Calculated properties

At the r2SCAN level, rhombohedral Ru4C (ruthenium carbide) (R-3m, No. 166) (NM calculation) shows a volume of 12.1 Å³/atom.

At the r2SCAN level, orthorhombic CeMnFeB6 (cerium manganese iron boride) (Pmmm, No. 47) shows a theoretical density of 6.38 g/cc, an energy relative to competing phases of 4 meV atom⁻¹, an atomization energy per atom of 5.98 eV per atom and a D(EF) of 0.26 per eV per atom.

At the r²SCAN+rVV10 level, the (1 0 0) surface plane of orthorhombic Zn2SnTe4 (zinc tin telluride) (Pmn21, No. 31) shows a surface energy per unit area of 0.47 J m-2.

At the r2SCAN level, the (10-13) surface plane of hexagonal FeRu3 intermetallic (P63/mmc, No. 194) shows a workfunction of 4.57 eV.

At the r2SCAN level, orthorhombic RbCeHgO3 (rubidium cerium mercury oxide) (Cmmm, No. 65) shows a magnetic moment of 0.00 Bohr magnetons per atom.

At the r²SCAN+U level, Mn2AlO2F3 (P21) shows a formation enthalpy of -2.94 eV per atom.

At the G₀W₀@r²SCAN level, chalcopyrite LiInSe2 (I-42d, No. 122) shows a calculated difference between the direct and fundamental G0W0 band gaps without excitonic effects of 0.00 eV.

At the r2SCAN level, tetragonal Co2Pd4P (cobalt palladium phosphide) (P4/mmm, No. 123) shows a theoretical density of 9.63 g/cc, an energy relative to competing phases of 99 meV atom⁻¹, an atomization energy per atom of 4.38 eV per atom and a D(EF) of 0.39 per eV per atom.

At the r2SCAN level, orthorhombic AuAl intermetallic (P212121, No. 19) shows a bulk modulus B of 111 GPa.

At the r²SCAN+U level, rhombohedral ZnNi4O8 (zinc nickel oxide) (R-3m, No. 166) shows a modulus of rigidity of 65 GPa and an E-modulus of 166 GPa.

At the r²SCAN+rVV10 level, BaSrPb2Sn2 (P2/m) shows a modulus of rigidity of 20 GPa and an E-modulus of 51 GPa.

At the r²SCAN+U level, monoclinic NaSr2Ni2O6 (sodium strontium nickel oxide) (C2/c, No. 15) shows a volume of 12.2 Å³/atom.

At the r2SCAN level, orthorhombic TaFeSi2 (tantalum iron silicide) (Cmce, No. 64) (NM calculation) shows a volume of 12.9 Å³/atom.

At the r²SCAN+U level, Fe6In7GaO21 (P63/m) shows a magnetic moment of 0.00 Bohr magnetons per atom.

According to r2SCAN, monoclinic Ba2Ge2Bi (P21/m, No. 11) has a magnetic moment of 0.00 Bohr magnetons per atom.

According to r²SCAN+rVV10, monoclinic Sc3AsO6 (P21/c, No. 14) has a theoretical density of 3.59 g/cc, an energy relative to competing phases of 37 meV atom⁻¹ and an atomization energy per atom of 6.51 eV per atom.